DFT results

r2SCAN meta-GGA run on gallium zinc oxide (amorphous, 5 Ga per 1 Zn), Ga atom (bonded to 4 O; 3.88 Å from the defect) at an O vacancy holding one H (charge +1; as H on metal; the missing O was bonded to 2 Ga and 1 Zn; nearest metals Ga at 1.8 Å, Ga at 2.2 Å, Zn at 2.4 Å, Ga at 2.9 Å and Ga at 3.1 Å) (remark: such values missed their lab check; a learned potential made the glass; the sign means little, as η is near 1) finished: C_Q (e²qQ/h) of ⁷¹Ga = -10.4 MHz, EFG asymmetry parameter η = 0.93
LAK on r²SCAN geometries run on indium gallium oxide (amorphous, 1 In per 5 Ga), Ga atom (bonded to 5 O at 1.88 to 2.00 Å) (the lower in coupling of 2 such), no defects, quench #4 (remark: such values missed their lab check; a learned potential made the glass) finished: C_Q (e²qQ/h) of ⁷¹Ga = -24.0 MHz
HSE06 on r²SCAN geometries run on amorphous In-Ga-Zn oxide (In:Ga:Zn = 1:4:1), Ga atom (bonded to 4 O; 3.49 Å from the defect) at an O vacancy (charge 0; the missing O was bonded to 3 Ga; nearest metals Ga at 2.2 Å, Ga at 2.3 Å, Ga at 2.3 Å, Zn at 2.8 Å and Ga at 3.1 Å) (remark: such values missed their lab check; a learned potential made the glass; includes a lasting rearrangement of the glass) finished: C_Q (e²qQ/h) of ⁷¹Ga = -20.8 MHz
r2SCAN meta-GGA run on amorphous In-Ga oxide (In:Ga = 1:2), Ga atom (bonded to 5 O; 3.68 Å from the defect) at interstitial H (charge -1; as a hydroxyl; nearest metals Ga at 2.4 Å, Ga at 2.5 Å, Ga at 2.5 Å, In at 2.9 Å and Ga at 3.2 Å) (remark: such values missed their lab check; a learned potential made the glass; metals trap two of the electrons, and in HSE06 such forms are almost never as stable as charge +1; the sign means little, as η is near 1) finished: C_Q (e²qQ/h) of ⁷¹Ga = -14.4 MHz, EFG asymmetry parameter η = 0.95